Calculated properties

formula	space group	system	theory	remark	result
CsCr$_{5}$S$_{8}$	C2/m, No. 12	neutral interstitial helium, 28-atom cell	r2SCAN+rVV10	not the ground state	net spin moment of the cell 30 μB; largest spin moment on one atom 2.931 μB
A15 chromium metal	-	nickel on a lattice site (14-fold site), 1 in 32	DFT (PBEsol)	-	density of states within about 0.4 eV of the Fermi level 0.888 states/eV per atom
Ca$_{3}$RhGa$_{3}$Ge$_{2}$	P$\bar{6}$2m, No. 189	-	optB88-vdW	-	density of states within about 0.2 eV of the Fermi level 0.566 states/eV per atom
Ti2MoNi	P4/mmm	(110) surface, 4.4 Å film	r2SCAN meta-GGA	-	density of states within about 0.2 eV of the Fermi level 1.102 states/eV per atom